Relaxed structures from a DFT study of these cases:
- HfCl4 adsorbed on a full inhibitor layer of aniline (bound by aniline → C6H6N* + H*; 3.6 per nm²) on bare CoSi2(111), ending in a Si-Co-Si trilayer
- the reaction HfCl4 → HfCl3* + Cl* at a full inhibitor layer of aniline (bound by aniline → C6H6N* + H*; 3.6 per nm²) on bare CoSi2(111), ending in a Si-Co-Si trilayer
- the reaction [C6H5N]H* + HfCl4 → [C6H5N]HfCl3* + HCl at a full inhibitor layer of aniline (bound by aniline → C6H6N* + H*; 3.6 per nm²) on bare CoSi2(111), ending in a Si-Co-Si trilayer
- HfCl4 adsorbed on a full inhibitor layer of aniline (bound by aniline → C6H6N* + H*; 3.6 per nm²), less one molecule per cell, on bare CoSi2(111), ending in a Si-Co-Si trilayer
- the reaction HfCl4 → HfCl3* + Cl* at a full inhibitor layer of aniline (bound by aniline → C6H6N* + H*; 3.6 per nm²), less one molecule per cell, on bare CoSi2(111), ending in a Si-Co-Si trilayer

They can include metastable forms and reference structures, such as a clean host or a free molecule. Learned potentials proposed many of the starting structures, and made any amorphous part.

A slab (C18Cl4Co27H21HfN3Si54), relaxed in r2SCAN+rVV10 with the first 27 atoms held:
128
Lattice="11.2586 0 0 -5.6293 9.7502 0 0 0 27.5" pbc="T T F"
Si 0 0 6
Si 3.753 0 6
Si 7.506 0 6
Si -1.876 3.25 6
Si 1.876 3.25 6
Si 5.629 3.25 6
Si -3.753 6.5 6
Si 0 6.5 6
Si 3.753 6.5 6
Co 0 2.167 6.766
Co 3.753 2.167 6.766
Co 7.506 2.167 6.766
Co -1.876 5.417 6.766
Co 1.876 5.417 6.766
Co 5.629 5.417 6.766
Co -3.753 8.667 6.766
Co 0 8.667 6.766
Co 3.753 8.667 6.766
Si 1.876 1.083 7.532
Si 5.629 1.083 7.532
Si 9.382 1.083 7.532
Si 0 4.333 7.532
Si 3.753 4.333 7.532
Si 7.506 4.333 7.532
Si -1.876 7.583 7.532
Si 1.876 7.583 7.532
Si 5.629 7.583 7.532
Si 7.505 2.148 9.036
Si 0.012 2.152 9.032
Si 3.744 2.179 9.04
Si -1.88 5.407 9.049
Si 1.882 5.402 9.031
Si 5.634 5.423 9.042
Si -3.773 8.678 9.041
Si 0.022 8.672 9.039
Si 3.77 8.689 9.024
Co 5.608 1.074 9.85
Co 7.51 4.314 9.841
Co -1.873 7.596 9.829
Co 1.915 7.58 9.818
Co 1.88 1.082 9.87
Co 9.406 1.092 9.852
Co -0.009 4.312 9.852
Co 3.759 4.35 9.856
Co 5.612 7.594 9.864
Si 0.015 6.499 10.496
Si 7.522 0.007 10.581
Si 1.879 3.248 10.631
Si 5.627 3.245 10.621
Si 7.503 6.498 10.567
Si 0.003 0.011 10.676
Si 9.386 3.238 10.677
Si 3.76 6.505 10.667
Si -1.891 9.747 10.678
Si 1.871 1.12 12.146
Si 5.582 1.073 12.119
Si 9.43 1.098 12.144
Si -0.044 4.29 12.149
Si 7.542 4.276 12.112
Si 3.806 4.39 12.113
Si -1.874 7.594 12.119
Si 1.922 7.609 12.082
Si 5.614 7.564 12.137
Co 0.007 6.506 12.743
Co 7.515 6.457 12.847
Co 7.488 0.022 12.855
Co 5.617 3.238 12.966
Co 1.896 3.277 12.956
Co 0.013 0.02 13.055
Co 9.376 3.23 13.085
Co 3.737 6.528 13.095
Co -1.929 9.709 13.058
Si 1.814 5.45 13.397
Si 7.507 2.145 13.537
Si -3.79 8.554 13.485
Si 0.045 8.635 13.461
Si 3.689 8.746 13.532
Si 3.757 2.218 13.56
Si -1.86 5.423 13.579
Si 5.739 5.389 13.596
Si 0.039 2.227 13.791
H 6.112 2.886 14.384
H 1.974 3.963 14.358
H -4.978 9.349 14.458
N 3.555 0.993 14.85
N 4.575 5.856 14.875
H 2.575 0.98 15.133
H 4.019 5.046 15.145
N 0.051 2.218 15.67
Cl -1.212 5.673 15.774
H -0.292 1.273 15.863
H -1.922 8.326 15.907
C 4.338 0.624 16.002
Hf 9.229 3.23 16.034
C 4.687 6.724 16.015
H 6.829 6.812 16.006
H 1.31 4.567 16.256
H 2.554 6.83 16.253
Cl 8.548 0.978 16.376
H 5.055 2.604 16.369
Cl 7.092 4.176 16.486
C 5.924 7.117 16.513
C -1.355 9.061 16.467
C 1.096 2.457 16.62
C 5.047 1.578 16.709
C 3.517 7.099 16.677
C 1.645 3.72 16.841
H 1.014 0.427 17.295
C 1.461 1.402 17.456
C -0.707 8.712 17.644
C 5.985 7.841 17.698
C 5.707 1.223 17.879
C 2.529 3.914 17.896
C 3.589 7.827 17.855
H -0.766 7.69 18.002
H 2.931 4.904 18.074
H -4.301 8.102 18.103
Cl -1.337 3.534 18.295
H 6.27 1.976 18.417
H 2.674 8.123 18.353
C 4.825 8.195 18.375
C 0.012 9.67 18.353
C 2.328 1.607 18.518
C 2.864 2.867 18.745
H 2.591 0.775 19.161
H 4.881 8.766 19.295
H 0.52 9.401 19.271
H 3.542 3.032 19.572

A slab (C18Cl4Co27H21HfN3Si54), relaxed in r2SCAN+rVV10 with the first 27 atoms held:
128
Lattice="11.2586 0 0 -5.6293 9.7502 0 0 0 27.5" pbc="T T F"
Si 0 0 6
Si 3.753 0 6
Si 7.506 0 6
Si -1.876 3.25 6
Si 1.876 3.25 6
Si 5.629 3.25 6
Si -3.753 6.5 6
Si 0 6.5 6
Si 3.753 6.5 6
Co 0 2.167 6.766
Co 3.753 2.167 6.766
Co 7.506 2.167 6.766
Co -1.876 5.417 6.766
Co 1.876 5.417 6.766
Co 5.629 5.417 6.766
Co -3.753 8.667 6.766
Co 0 8.667 6.766
Co 3.753 8.667 6.766
Si 1.876 1.083 7.532
Si 5.629 1.083 7.532
Si 9.382 1.083 7.532
Si 0 4.333 7.532
Si 3.753 4.333 7.532
Si 7.506 4.333 7.532
Si -1.876 7.583 7.532
Si 1.876 7.583 7.532
Si 5.629 7.583 7.532
Si 0.013 2.154 9.032
Si 3.744 2.179 9.041
Si 7.505 2.15 9.035
Si 1.88 5.403 9.031
Si 5.635 5.425 9.043
Si -3.77 8.677 9.04
Si 0.021 8.67 9.038
Si 3.768 8.689 9.024
Si -1.879 5.41 9.051
Co 7.509 4.315 9.839
Co -1.872 7.597 9.827
Co 1.913 7.579 9.819
Co 1.88 1.081 9.87
Co 5.609 1.074 9.851
Co 9.406 1.094 9.852
Co -0.009 4.313 9.851
Co 3.759 4.351 9.857
Co 5.612 7.596 9.864
Si 0.013 6.498 10.506
Si 7.522 0.006 10.577
Si 1.879 3.248 10.63
Si 5.627 3.246 10.621
Si 7.503 6.499 10.567
Si 0.003 0.012 10.676
Si 9.386 3.241 10.676
Si 3.761 6.507 10.668
Si -1.89 9.747 10.678
Si 1.872 1.119 12.146
Si 5.582 1.072 12.122
Si 9.432 1.101 12.144
Si -0.042 4.295 12.149
Si 7.543 4.28 12.109
Si 3.806 4.392 12.115
Si -1.87 7.596 12.116
Si 1.921 7.608 12.083
Si 5.616 7.565 12.137
Co 7.49 0.024 12.847
Co 0.007 6.509 12.755
Co 7.519 6.459 12.848
Co 5.618 3.239 12.967
Co 1.898 3.277 12.954
Co 0.014 0.023 13.054
Co 9.376 3.236 13.081
Co 3.74 6.529 13.093
Co -1.927 9.709 13.059
Si 1.813 5.452 13.408
Si 7.51 2.147 13.533
Si -3.789 8.554 13.487
Si 0.048 8.636 13.471
Si 3.69 8.747 13.528
Si 3.758 2.219 13.562
Si -1.859 5.426 13.585
Si 5.742 5.391 13.598
Si 0.037 2.23 13.79
H 6.122 2.888 14.383
H 1.977 3.953 14.358
H -4.981 9.351 14.458
N 3.551 0.992 14.851
N 4.578 5.862 14.876
H 2.57 0.98 15.129
H 4.023 5.054 15.153
N 0.045 2.223 15.67
Cl -1.222 5.672 15.79
H -0.292 1.277 15.865
H -1.964 8.329 15.921
C 4.328 0.618 16.005
Hf 9.222 3.232 16.038
C 4.695 6.736 16.011
H 6.839 6.808 16.001
H 1.296 4.581 16.244
H 2.564 6.861 16.249
Cl 8.532 0.978 16.351
H 5.079 2.587 16.362
Cl 7.086 4.177 16.493
C 5.936 7.123 16.506
C -1.386 9.059 16.477
C 1.092 2.471 16.618
C 5.053 1.564 16.707
C 3.529 7.125 16.671
C 1.636 3.737 16.83
H 1.019 0.444 17.302
C 1.464 1.422 17.457
C 6.004 7.854 17.687
C -0.746 8.705 17.657
C 3.607 7.86 17.844
C 5.705 1.204 17.881
C 2.523 3.939 17.882
H -0.822 7.687 18.021
H 2.922 4.932 18.054
H -4.281 8.111 18.088
Cl -1.353 3.503 18.305
H 2.695 8.167 18.34
H 6.279 1.952 18.415
C 4.846 8.223 18.362
C -0.011 9.656 18.361
C 2.331 1.635 18.517
C 2.863 2.898 18.736
H 2.599 0.808 19.163
H 4.907 8.799 19.277
H 0.49 9.383 19.282
H 3.541 3.07 19.562

A slab (C18Co27H21N3Si54), relaxed in r2SCAN+rVV10 with the first 27 atoms held:
123
Lattice="11.2586 0 0 -5.6293 9.7502 0 0 0 27.5" pbc="T T F"
Si 0 0 6
Si 3.753 0 6
Si 7.506 0 6
Si -1.876 3.25 6
Si 1.876 3.25 6
Si 5.629 3.25 6
Si -3.753 6.5 6
Si 0 6.5 6
Si 3.753 6.5 6
Co 0 2.167 6.766
Co 3.753 2.167 6.766
Co 7.506 2.167 6.766
Co -1.876 5.417 6.766
Co 1.876 5.417 6.766
Co 5.629 5.417 6.766
Co -3.753 8.667 6.766
Co 0 8.667 6.766
Co 3.753 8.667 6.766
Si 1.876 1.083 7.532
Si 5.629 1.083 7.532
Si 9.382 1.083 7.532
Si 0 4.333 7.532
Si 3.753 4.333 7.532
Si 7.506 4.333 7.532
Si -1.876 7.583 7.532
Si 1.876 7.583 7.532
Si 5.629 7.583 7.532
Si 7.497 2.147 9.036
Si 0.016 2.159 9.047
Si 3.753 2.177 9.042
Si -1.873 5.429 9.042
Si 1.889 5.42 9.032
Si 5.632 5.421 9.034
Si -3.76 8.671 9.036
Si 0.017 8.669 9.034
Si 3.754 8.668 9.026
Co 9.395 1.077 9.838
Co 0.008 4.332 9.832
Co 7.503 4.321 9.823
Co -1.87 7.609 9.838
Co 1.895 7.584 9.843
Co 1.891 1.077 9.872
Co 5.61 1.074 9.873
Co 3.767 4.348 9.862
Co 5.614 7.578 9.854
Si 0.005 0 10.638
Si 7.513 0.003 10.63
Si -1.863 3.241 10.588
Si 1.881 3.249 10.621
Si 5.632 3.247 10.641
Si -3.749 6.498 10.582
Si 0.007 6.505 10.613
Si 3.749 6.506 10.674
Si -1.884 9.748 10.708
Si 9.437 1.075 12.125
Si -0.001 4.336 12.12
Si 7.556 4.287 12.083
Si 3.803 4.392 12.126
Si 5.616 7.541 12.122
Si -1.854 7.595 12.113
Si 1.894 7.594 12.112
Si 1.869 1.121 12.158
Si 5.605 1.079 12.158
Co 7.492 0.022 12.93
Co -1.841 3.233 12.886
Co 1.905 3.289 12.935
Co -0.004 6.514 12.915
Co 7.515 6.46 12.866
Co 5.644 3.257 12.995
Co 5.637 9.719 12.983
Co 3.731 6.516 13.094
Co -1.915 9.72 13.103
Si 7.563 2.164 13.549
Si -1.879 5.402 13.527
Si 1.799 5.444 13.511
Si -3.779 8.557 13.478
Si 3.694 8.737 13.519
Si 3.765 2.235 13.551
Si 5.722 5.401 13.576
Si 0.044 8.631 13.563
Si 0.008 2.157 13.744
H 6.258 3.017 14.409
H 1.963 3.924 14.38
H -5.027 9.291 14.397
N 3.55 1.064 14.89
N 4.619 5.913 14.901
H 2.566 1.038 15.157
H 4.038 5.156 15.254
N 0.153 1.968 15.502
H -0.187 4.603 15.639
H 0.053 1.014 15.828
C 4.845 6.89 15.932
C 4.361 0.744 16.031
H 2.772 7.446 16.018
H -1.884 8.44 16.023
H 6.95 6.518 16.079
H 5.119 2.73 16.291
C 0.485 4.207 16.391
C 6.119 7.111 16.442
C 3.764 7.632 16.416
C 0.702 2.825 16.452
C -1.296 9.193 16.538
C 5.125 1.715 16.668
H 0.942 6.13 17.201
C 1.118 5.062 17.283
C 6.317 8.103 17.401
C 3.967 8.611 17.378
H 1.724 1.259 17.522
C 1.537 2.327 17.464
C -0.565 8.873 17.673
H 3.122 9.194 17.727
C 5.879 1.382 17.788
H -3.943 8.278 17.786
C 5.248 8.861 17.863
H -0.603 7.863 18.065
C 5.849 0.089 18.296
H 6.481 2.143 18.271
C 1.967 4.565 18.266
C 2.16 3.188 18.356
H 5.407 9.638 18.602
H 2.466 5.237 18.954
H 2.821 2.779 19.112
H 0.796 9.585 19.177

A slab (C18Cl4Co27H21HfN3Si54), relaxed in r2SCAN+rVV10 with the first 27 atoms held:
128
Lattice="11.2586 0 0 -5.6293 9.7502 0 0 0 27.5" pbc="T T F"
Si 0 0 6
Si 3.753 0 6
Si 7.506 0 6
Si -1.876 3.25 6
Si 1.876 3.25 6
Si 5.629 3.25 6
Si -3.753 6.5 6
Si 0 6.5 6
Si 3.753 6.5 6
Co 0 2.167 6.766
Co 3.753 2.167 6.766
Co 7.506 2.167 6.766
Co -1.876 5.417 6.766
Co 1.876 5.417 6.766
Co 5.629 5.417 6.766
Co -3.753 8.667 6.766
Co 0 8.667 6.766
Co 3.753 8.667 6.766
Si 1.876 1.083 7.532
Si 5.629 1.083 7.532
Si 9.382 1.083 7.532
Si 0 4.333 7.532
Si 3.753 4.333 7.532
Si 7.506 4.333 7.532
Si -1.876 7.583 7.532
Si 1.876 7.583 7.532
Si 5.629 7.583 7.532
Si 0.017 2.162 9.031
Si 3.743 2.186 9.035
Si 7.504 2.164 9.029
Si -1.87 5.417 9.034
Si 1.871 5.401 9.034
Si 5.646 5.415 9.042
Si -3.762 8.68 9.037
Si 0.004 8.663 9.037
Si 3.775 8.681 9.037
Co 7.528 4.315 9.848
Co -1.875 7.597 9.824
Co 1.902 7.579 9.833
Co 1.885 1.099 9.865
Co 5.608 1.08 9.855
Co 9.399 1.101 9.873
Co -0.01 4.31 9.854
Co 3.757 4.351 9.851
Co 5.623 7.58 9.856
Si 1.884 9.749 10.496
Si 0.009 0.005 10.636
Si 1.881 3.257 10.649
Si 5.632 3.262 10.61
Si -3.75 6.496 10.592
Si 0.003 6.495 10.568
Si -1.863 3.244 10.681
Si 3.761 6.511 10.664
Si -1.894 9.745 10.664
Si 1.893 1.128 12.145
Si 5.562 1.101 12.117
Si -0.023 4.321 12.132
Si 7.577 4.303 12.116
Si 3.805 4.395 12.106
Si 5.632 7.547 12.131
Si -1.877 7.602 12.091
Si 1.929 7.616 12.115
Si 9.471 1.105 12.178
Co 7.486 0.071 12.739
Co 0.002 6.524 12.841
Co 5.636 3.258 12.947
Co 7.518 6.466 12.888
Co 1.906 3.287 12.991
Co -5.586 9.737 12.954
Co -1.917 9.723 13.044
Co 3.736 6.527 13.064
Co -1.83 3.25 13.169
Si 1.798 5.46 13.437
Si 0.035 8.647 13.413
Si 7.524 2.195 13.504
Si -3.768 8.559 13.499
Si 3.773 2.225 13.557
Si 5.726 5.406 13.604
Si -1.862 5.46 13.551
Si 3.707 8.745 13.57
Si 0.075 2.17 13.744
H 6.175 2.937 14.365
H 1.903 4.001 14.4
H -5.005 9.305 14.393
N 3.679 0.984 14.846
H 3.949 4.833 14.924
N 4.485 5.698 14.868
H 2.734 0.94 15.231
N -0.056 1.943 15.588
Cl 3.236 9.239 15.594
H -0.617 1.084 15.654
H -1.526 8.294 15.836
C 4.598 0.638 15.901
Hf -1.78 3.436 15.925
C 4.421 6.297 16.16
H 6.463 6.948 16.236
H 5.196 2.663 16.261
H 2.337 5.817 16.332
C -0.941 9.063 16.33
Cl 7.338 4.323 16.435
H 1.644 3.844 16.471
C 5.308 1.63 16.562
C 0.987 1.807 16.561
Cl -0.507 5.289 16.585
C 3.208 6.212 16.844
C 5.52 6.888 16.768
C 1.777 2.888 16.948
H -5.103 9.492 16.912
C 1.156 0.578 17.197
C -0.135 8.746 17.417
C 6.118 1.304 17.641
H -0.079 7.717 17.748
Cl 9.363 2.134 17.923
C 2.682 2.754 17.99
H 6.667 2.087 18.146
C 3.1 6.679 18.142
C 5.404 7.346 18.075
C 0.589 9.737 18.068
C 2.075 0.449 18.233
H 3.274 3.613 18.286
C 2.826 1.538 18.648
H 6.27 7.769 18.568
H 2.15 6.602 18.66
H -3.427 9.242 18.724
C 4.205 7.245 18.768
H 1.234 9.487 18.902
H 3.538 1.435 19.456
H 4.133 7.607 19.786

A slab (C18Cl4Co27H21HfN3Si54), relaxed in r2SCAN+rVV10 with the first 27 atoms held:
128
Lattice="11.2586 0 0 -5.6293 9.7502 0 0 0 27.5" pbc="T T F"
Si 0 0 6
Si 3.753 0 6
Si 7.506 0 6
Si -1.876 3.25 6
Si 1.876 3.25 6
Si 5.629 3.25 6
Si -3.753 6.5 6
Si 0 6.5 6
Si 3.753 6.5 6
Co 0 2.167 6.766
Co 3.753 2.167 6.766
Co 7.506 2.167 6.766
Co -1.876 5.417 6.766
Co 1.876 5.417 6.766
Co 5.629 5.417 6.766
Co -3.753 8.667 6.766
Co 0 8.667 6.766
Co 3.753 8.667 6.766
Si 1.876 1.083 7.532
Si 5.629 1.083 7.532
Si 9.382 1.083 7.532
Si 0 4.333 7.532
Si 3.753 4.333 7.532
Si 7.506 4.333 7.532
Si -1.876 7.583 7.532
Si 1.876 7.583 7.532
Si 5.629 7.583 7.532
Si 0.018 2.164 9.031
Si 3.742 2.189 9.035
Si 7.503 2.168 9.029
Si -1.871 5.419 9.033
Si 1.87 5.4 9.034
Si 5.646 5.416 9.041
Si -3.762 8.68 9.036
Si 0.001 8.662 9.037
Si 3.776 8.68 9.037
Co 7.527 4.316 9.849
Co -1.878 7.596 9.825
Co 1.902 7.578 9.831
Co 1.886 1.099 9.864
Co 5.607 1.08 9.855
Co 9.398 1.103 9.874
Co -0.012 4.311 9.854
Co 3.757 4.353 9.852
Co 5.624 7.581 9.857
Si 1.883 9.747 10.483
Si 0.009 0.005 10.638
Si 1.88 3.259 10.648
Si 5.631 3.262 10.612
Si 0.003 6.496 10.569
Si 7.507 6.495 10.599
Si -1.864 3.247 10.683
Si 3.761 6.513 10.665
Si -1.896 9.745 10.666
Si 1.891 1.127 12.144
Si 5.556 1.102 12.119
Si -0.024 4.323 12.132
Si 7.574 4.306 12.116
Si 3.803 4.398 12.109
Si 5.63 7.55 12.132
Si -1.881 7.602 12.09
Si 1.928 7.617 12.113
Si 9.472 1.107 12.18
Co 7.484 0.075 12.724
Co 0 6.528 12.841
Co 5.632 3.258 12.95
Co 7.516 6.466 12.893
Co 1.905 3.289 12.988
Co -5.586 9.739 12.957
Co -1.92 9.723 13.047
Co 3.734 6.532 13.066
Co -1.833 3.252 13.169
Si 1.795 5.462 13.441
Si 0.036 8.651 13.411
Si 7.524 2.196 13.505
Si -3.771 8.559 13.505
Si 3.768 2.226 13.56
Si 5.724 5.405 13.607
Si -1.862 5.462 13.554
Si 3.7 8.753 13.573
Si 0.075 2.174 13.745
H 6.172 2.935 14.366
H 1.897 3.981 14.399
H -5.01 9.306 14.395
N 3.669 0.983 14.847
H 3.943 4.853 14.945
N 4.488 5.712 14.872
H 2.724 0.942 15.231
N -0.047 1.956 15.59
Cl 3.249 9.247 15.6
H -0.596 1.09 15.661
H -1.529 8.289 15.835
C 4.587 0.636 15.904
Hf -1.792 3.426 15.923
C 4.463 6.319 16.162
H 6.513 6.951 16.171
H 5.177 2.662 16.268
C -0.947 9.06 16.33
Cl 7.322 4.3 16.435
H 2.379 5.861 16.403
H 1.632 3.886 16.461
C 5.294 1.629 16.565
C 0.996 1.842 16.566
Cl -0.546 5.294 16.59
C 5.586 6.904 16.731
C 1.775 2.934 16.945
C 3.271 6.251 16.884
H -5.077 9.527 16.936
C 1.173 0.62 17.216
C -0.13 8.742 17.408
C 6.111 1.303 17.64
H -0.061 7.712 17.733
Cl 9.362 2.125 17.922
C 2.677 2.818 17.992
C 5.518 7.363 18.041
H 6.659 2.087 18.144
C 0.593 9.735 18.058
C 3.209 6.728 18.182
C 2.086 0.511 18.259
H 3.261 3.684 18.283
H 6.407 7.771 18.504
C 2.828 1.61 18.664
H 2.275 6.667 18.729
C 4.34 7.282 18.771
H -3.413 9.312 18.764
H 1.248 9.483 18.884
H 3.535 1.522 19.479
H 4.305 7.648 19.79
